First-principles data

ordered Cd0.8Zn0.2S [I-4] was studied in r²SCAN, where its unit-cell parameter a equals 9.136 Å and its c lattice constant equals 5.794 Å.
Cu-site Ni in α-copper indium selenide (Ni doping level: 10%) was studied in r²SCAN (remark: doubtful: the run may have ended in a false, metastable or unconverged electronic or spin state), where its unit-cell parameter a equals 5.792 Å, its c lattice constant equals 11.71 Å, its avg. dopant–NN distance (4 neighbors) equals 2.383 Å and its volume change per atom equals -0.016 %.